Computed values

Task: estimate the harmonic transition-state theory on r2SCAN+rVV10//rev-vdW-DF2 result for cleavage of hydrogen from surface-bound CH<sub>2</sub>NH<sub>2</sub>, with CH<sub>2</sub>NH and H both staying adsorbed, on NbSi<sub>2</sub>(10-12) terminated by silicon (remark: the same calculation in rev-vdW-DF2 missed its lab check on barriers).
Answer: log10 of the forward rate coefficient in s⁻¹ at 200 °C 0.7, log10 of the forward rate coefficient in s⁻¹ at 300 °C 2.9, log10 of the forward rate coefficient in s⁻¹ at 400 °C 4.4 and log10 of the backward rate constant in site⁻¹ s⁻¹ at 300 °C and unit coverages 1.0

Q: What does r2SCAN meta-GGA give for a pair made of boron at the silicon position and an interstitial hydrogen atom in 4H-SiC (4H polytype, charge 0, on the Si site with 4 C at 1.89 to 1.90 Å)?
A: The mean Bader charge on the 3 C atoms in the lower-valued of 2 groups at 1.9 Å from the defect centre is -2.60 e, the net Bader charge of one carbon atom located 1.9 Å from the center of the defect, for the higher-valued of 2 kinds of site there is -2.03 e, the Si Bader charge averaged over 3 atoms located 2.9 Å from the center of the defect is 2.76 e, the Si Bader charge averaged over 4 atoms located 3.0 Å from the center of the defect is 2.71 e, the Si Bader charge averaged over 3 atoms located 3.3 Å from the center of the defect is 2.73 e and the C Bader charge averaged over 2 atoms located 4.8 Å from the center of the defect is -2.72 e.

Task: estimate the HSE06 hybrid DFT result for an interstitial silver atom in β-Si<sub>3</sub>N<sub>4</sub> (P6<sub>3</sub>/m) (in its lowest form at each charge) (remark: the supercell may bias an open shell's anisotropy; not checked against measurements).
Answer: CTL (+1/0) referenced to the valence band edge, cell volume changed hydrostatically by -1.5% 4.513 eV, CTL (+1/0) referenced to the valence band edge, cell volume changed hydrostatically by +1.5% 4.471 eV, (+1/0) charge transition level above the VBM at -2% biaxial strain in the (001) plane 4.509 eV, (+1/0) charge transition level above the VBM at +2% biaxial strain in the (001) plane 4.454 eV, CTL (+1/0) from the valence band edge at -1% strain, [100] uniaxial loading, most favourable orientation 4.489 eV and CTL (+1/0) from the valence band edge at +1% strain, [100] uniaxial loading, most favourable orientation 4.481 eV

Q: What does r2SCAN molecular dynamics give for one impact of a neutral 25 eV Ar atom on Ru(0001) without adsorbates (incident along the normal, aimed at a point 0.1 Å from the middle of the widest gap between the top atoms, on a line that passes 1.46 Å from Ru at the top and 1.58 Å from Ru at the top, slab at 0 K) (remark: one trajectory, not a mean)?
A: The peak depth of the impinging Ar relative to the slab's highest atom (negative on the vacuum side) is -0.39 angstrom, the minimum over time of the distance from the projectile to the nearest Ru atom is 1.72 angstrom and the max. recoil energy (target Ru atoms) is 4.52 eV.

Task: estimate the transition-state theory on r2SCAN+rVV10 result for one Cl2 molecule in amorphous Si<sub>40</sub>O<sub>40</sub>N<sub>18</sub>C<sub>10</sub>H<sub>14</sub> cell representing SiOCN with 11 at.% H (at one cell's bottleneck, in a ring of 11 Si, 1 C, 3 N and 7 O atoms, centred 2.12 Å from the nearest atom of the undisturbed glass, closest contact Cl to H 2.46 Å) (remark: not checked against measurements; the glass is a bond-switching model; for the intact gas, which may also react with the glass; uncertain by an order of magnitude or more; a real film may be far more permeable).
Answer: log10 of that cell's dilute-gas permeability in mol/(m s Pa) at 200 °C -19.6 and log10 of that cell's dilute-gas permeability in mol/(m s Pa) at 400 °C -18.5

Q: What does DFT (PBEsol) give for the open step along [11-2] on the (111) surface of Ir (Fm-3m) (unreconstructed, one layer high, from the vicinal (132) surface with terraces 5.4 Å wide, for the Ir atom with 10 neighbours within 3.25 Å)?
A: The outward displacement from the bulk position normal to the vicinal surface is 0.02 angstrom, the average relative bond-length change Δd/d<sub>bulk</sub> is -0.3 % and the occupied d-band center relative to the Fermi level is -3.39 eV.

Task: estimate the PBEsol on r2SCAN+rVV10 geometries result for tetragonal-phase (P4mm) PbTiO<sub>3</sub>(001) with RuO<sub>2</sub>-terminated SrRuO<sub>3</sub>(001) top and bottom contacts shorted together (17 cation planes thick, ending in PbO, cubic perovskite SrRuO3 strained to fit the film, abrupt single-domain model, with Sr in place of all the outermost cations at its top interface, polarized toward the top interface) (remark: not checked against measurements; carriers spilled into the film in r2SCAN+rVV10, so barriers and fields reflect a pinned band edge, not the interface; a band edge is near the Fermi level in r2SCAN+rVV10, so carriers may spill into the film in the reference capacitor).
Answer: change in the top electron barrier on going from the stoichiometric to the off-stoichiometric interface -0.18 eV

Task: estimate the HSE06 on r2SCAN geometries result for a Ga atom (neighbours O at 1.82, 1.83, 1.87 and 1.87 Å; nearest metal Ga at 2.95 Å; 2.91 Å from the defect) at interstitial H (charge 0; as H on metal; nearest metals Zn at 1.8 Å, Zn at 1.8 Å, Ga at 2.9 Å, Ga at 2.9 Å and Zn at 3.2 Å) in amorphous 1:3:6 indium-gallium-zinc oxide (remark: a learned potential made the glass; the structure isn't a minimum in HSE06; this form is never the stable one in HSE06).
Answer: s-channel spin population in the atom's projector augmented-wave sphere -0.001 electrons, p-electron spin moment of the atom within its PAW sphere -0.002 electrons and local d spin magnetization in the PAW sphere -0.001 electrons

Task: estimate the ωB97M-V/C-PCM//B3LYP-D4 result for the aqueous cleavage of the Zr-O bond of ZrF3-OZr(OH)3 (a cluster model of ZrO2) by HF with H3O⁺ (3 further explicit waters, etchant at 1 mol/L, its parts already together, a second alternative to the lowest path found, a path on which the metal first binds the new group) (remark: this method missed its lab check; the metal has fewer neighbors than in many solids, so may react far more easily than its film; the metal may hold too few waters; ωB97M-V's barriers on metals are below measured ones; forms with a further bridge, which can be much lower, were left out).
Answer: maximum Gibbs energy rise from the reactants or any minimum to a later transition state at 25 °C 69.4 kJ mol⁻¹

Q: What does rev-vdW-DF2 give for the transition state for diffusion of O into the Co/Si-terminated CoSi(100) surface (1.3 O atoms/nm², between its most stable site on the surface and that up to 2.15 Å deep)?
A: The signed vertical distance of O above the clean slab's top atoms is -0.53 angstrom, the minimum O–Si interatomic distance is 1.66 angstrom, the minimum O–Co interatomic distance is 1.85 angstrom and the AIM atomic charge q_O is -1.40 e.

Task: estimate the r2SCAN meta-GGA result for Zn at the Σ13 (510)[001] symmetric tilt grain boundary in bcc Mo (substituting for Mo 1.3 Å from the boundary plane, one solute atom per 0.76 nm²) (remark: this method missed its lab check).
Answer: solute segregation energy, referenced to a substitutional site in bulk Mo (negative values favour segregation) -0.65 eV

Q: What does r2SCAN meta-GGA give for an O atom (bonded to 3 In and 1 Ga; 3.94 Å from the defect) at interstitial H (charge +1; as a hydroxyl; nearest metals In at 2.7 Å, In at 2.8 Å, In at 2.9 Å, In at 3.0 Å and In at 3.1 Å) in amorphous 4:1:1 indium-gallium-zinc oxide (remark: not checked against measurements; a learned potential made the glass; includes a lasting rearrangement of the glass; without the cell's charged background, about 0.2 eV higher per unit of positive charge; with the core hole its sign may differ)?
A: The initial-state ΔBE(O 1s) vs. the O mean in the defect-free film is -0.32 eV and the initial-state contribution to the O 1s binding energy shift, referenced to the same atom with no defect present is -0.07 eV.

Task: estimate the RPBE at r2SCAN's lattice result for a pair made of boron at the aluminum position and an interstitial hydrogen atom in w-AlN (charge +1, Cs symmetry).
Answer: hydrogen–nitrogen bond distance in the defect center 1.018 angstrom, H···N distance from the defect H atom to the nearest acceptor it points toward 2.325 angstrom and average distance between the defect B atom and 3 neighboring N atoms 1.528 angstrom

Q: What does r2SCAN+rVV10 give for wurtzite Al<sub>0.75</sub>Sc<sub>0.25</sub>N doped with 8.33% Ga on the cation sites ((0001) film at -2% biaxial strain, one quasi-random Al32Sc12Ga4N48 cell, uniform polarization reversal through the layered hexagonal structure) (remark: not checked against measurements)?
A: The ferroelectric switching energy barrier is 463.5 meV per formula unit and the energy of the switched state relative to the initial state, with the dopant sites unchanged is 5.6 meV per formula unit.

Task: estimate the ωB97M-V//PBE0-D3(BJ) result for the gas-phase reaction SnH3(nPr) → SnH4 + propene (remark: not checked against measurements).
Answer: ΔrH(298 K) 92.6 kJ mol⁻¹, Gibbs free energy change of the reaction at 298 K and 1 bar 51 kJ mol⁻¹, Gibbs free energy change of the reaction at 500 K and 1 bar 22 kJ mol⁻¹ and Gibbs free energy change of the reaction at 700 K and 1 bar -7 kJ mol⁻¹

Q: What does ωB97M-V//ωB97X-D3(BJ) give for gaseous Ga(NEt2)3 (name: tris(diethylamido)gallium)?
A: The energy change of the cation on relaxation from the neutral geometry is -0.50 eV.